{"compound": "Nb2Fe3Ni", "space_group": "P63/mmc", "method": "r2SCAN", "ε′(633 nm)": -5.1, "imaginary permittivity ε″ at 633 nm": 33}
{"compound": "TiTa3Fe4", "space_group": "P4/mmm", "method": "r2SCAN", "ε′(633 nm)": 5.1, "imaginary permittivity ε″ at 633 nm": 25}
{"compound": "Ba2RhPd3In4", "space_group": "P-4m2", "method": "r2SCAN", "ε′(633 nm)": -8.3, "imaginary permittivity ε″ at 633 nm": 11}
{"compound": "Sr4LaSe5", "space_group": "I4/mmm", "method": "r²SCAN+rVV10", "ε′(633 nm)": 3.2, "imaginary permittivity ε″ at 633 nm": 0.60}
{"compound": "Y4PtSe3", "space_group": "Cmmm", "method": "r2SCAN", "ε′(633 nm)": 3.6, "imaginary permittivity ε″ at 633 nm": 4.1}
{"compound": "V5W5Mo2", "space_group": "C2/m", "method": "r2SCAN", "ε′(633 nm)": -1.1, "imaginary permittivity ε″ at 633 nm": 26}
{"compound": "Ca2Ni4GeSi3", "space_group": "P-4m2", "method": "r2SCAN", "ε′(633 nm)": -8.0, "imaginary permittivity ε″ at 633 nm": 10}
{"compound": "Pt5InSi", "space_group": "P4/mmm", "method": "r2SCAN", "ε′(633 nm)": -1.7, "imaginary permittivity ε″ at 633 nm": 25}
{"compound": "Sc5Si6", "space_group": "Cmmm", "method": "r2SCAN", "ε′(633 nm)": 3.2, "imaginary permittivity ε″ at 633 nm": 21}
{"compound": "Ba3Pd2Au2Ge4", "space_group": "Immm", "method": "r2SCAN", "ε′(633 nm)": -4.6, "imaginary permittivity ε″ at 633 nm": 9.9}
{"compound": "Y3RhAg2", "space_group": "Cmmm", "method": "r2SCAN", "ε′(633 nm)": -4.0, "imaginary permittivity ε″ at 633 nm": 7.5}
{"compound": "ZnGa4Sn", "space_group": "C2/m", "method": "r2SCAN", "ε′(633 nm)": -37, "imaginary permittivity ε″ at 633 nm": 32}
{"compound": "MoMn2B4", "space_group": "Immm", "method": "r2SCAN", "ε′(633 nm)": 2.5, "imaginary permittivity ε″ at 633 nm": 23}
{"compound": "LaCu2Sn2", "space_group": "P21/m", "method": "r2SCAN", "ε′(633 nm)": -0.26, "imaginary permittivity ε″ at 633 nm": 19}
{"compound": "Sc4RuZnGa2", "space_group": "R-3m", "method": "r2SCAN", "ε′(633 nm)": 5.2, "imaginary permittivity ε″ at 633 nm": 16}
{"compound": "CrMn2FeN", "space_group": "P4/mmm", "method": "r2SCAN", "ε′(633 nm)": 6.0, "imaginary permittivity ε″ at 633 nm": 17}
{"compound": "ScHfRhZn", "space_group": "P4mm", "method": "r2SCAN", "ε′(633 nm)": -0.23, "imaginary permittivity ε″ at 633 nm": 21}
{"compound": "Hf2NbGe", "space_group": "P4/mmm", "method": "r2SCAN", "ε′(633 nm)": 3.9, "imaginary permittivity ε″ at 633 nm": 21}
{"compound": "Zr4ZnAs", "space_group": "P4/mcc", "method": "r2SCAN", "ε′(633 nm)": 0.18, "imaginary permittivity ε″ at 633 nm": 22}
{"compound": "In3Ga4", "space_group": "I4/mmm", "method": "r2SCAN", "ε′(633 nm)": -50, "imaginary permittivity ε″ at 633 nm": 17}
{"compound": "AuAsO3", "space_group": "C2/m", "method": "r2SCAN", "ε′(633 nm)": 5.5, "imaginary permittivity ε″ at 633 nm": 0.26}
{"compound": "CaAu4Cd2", "space_group": "I4/mmm", "method": "r2SCAN", "ε′(633 nm)": -15, "imaginary permittivity ε″ at 633 nm": 24}
{"compound": "La2Co2Cl", "space_group": "P-6m2", "method": "r2SCAN", "ε′(633 nm)": 11, "imaginary permittivity ε″ at 633 nm": 16}
{"compound": "Ho2NiGe6", "space_group": "Amm2", "method": "r2SCAN", "ε′(633 nm)": -0.42, "imaginary permittivity ε″ at 633 nm": 24}
{"compound": "Cs2PtHg", "space_group": "P-3m1", "method": "r2SCAN", "ε′(633 nm)": 2.5, "imaginary permittivity ε″ at 633 nm": 3.2}
{"compound": "AgNbS3", "space_group": "Cmcm", "method": "r2SCAN", "ε′(633 nm)": 15, "imaginary permittivity ε″ at 633 nm": 7.0}
{"compound": "Ti3RhP2", "space_group": "P-4m2", "method": "r2SCAN", "ε′(633 nm)": 0.40, "imaginary permittivity ε″ at 633 nm": 24}
{"compound": "Ba4Pt", "space_group": "Pm-3m", "method": "r2SCAN", "ε′(633 nm)": -6.4, "imaginary permittivity ε″ at 633 nm": 12}
{"compound": "YCo2", "space_group": "P6/mmm", "method": "r2SCAN", "ε′(633 nm)": 12, "imaginary permittivity ε″ at 633 nm": 28}
{"compound": "Mg3Pt4In4", "space_group": "Immm", "method": "r2SCAN", "ε′(633 nm)": -14, "imaginary permittivity ε″ at 633 nm": 16}
{"compound": "GaSn2Bi", "space_group": "R3m", "method": "r²SCAN+rVV10", "ε′(633 nm)": -21, "imaginary permittivity ε″ at 633 nm": 23}
{"compound": "SrIr2Si2", "space_group": "Fddd", "method": "r2SCAN", "ε′(633 nm)": 2.1, "imaginary permittivity ε″ at 633 nm": 9.9}